trigonal Al₃Pd₂ [P-3m1], chemical (antisite) disorder, long-range order parameter 0.00, where 1 is ordered and 0 random | GGA-PBEsol (remark: the lattice partly rebuilt itself on relaxing; a cell changed shape, which a film might not allow; not fully relaxed) | smallest nearest-neighbour separation between palladium atoms: 2.64 Å | d_min(Pd–Al): 2.35 Å | smallest nearest-neighbour separation between aluminum atoms: 2.50 Å